With LAK on r²SCAN geometries, we obtain for an H atom (neighbours Ga at 1.67 Å (which has 4 O), Ga at 1.85 Å (4 O); nearest O at 2.60 and 2.62 Å; H at 2.13 Å) at an O vacancy holding two H (charge 0; as two H on metals; the missing O was bonded to 3 Ga; nearest metals Ga at 1.9 Å, Ga at 1.9 Å, Ga at 2.1 Å, Ga at 3.1 Å and Ga at 3.6 Å) in amorphous InGaO_x (In/Ga = 1/5) (remark: such values missed their lab check, which had only other elements; a learned potential made the glass) a ²H C_Q of 0.068 MHz and a η (EFG) of 0.27.